{"formula": "BaFe2P4O14", "sg": "#2", "xc": "HSE06 (on a learned potential's structures, which DFT didn't relax again where its forces were small, with any size correction from that potential's own relaxations, and in HSE06's lattice)", "migration barrier for interstitial H along the easiest path, by HSE06 [eV]": 0.51}